DFT results

Calculations on MoNbN<sub>2</sub> [P-6m2, #187] with WC yield an electronic DOS in a window of about ±0.2 eV centered on the Fermi energy of 0.381 states/eV per atom.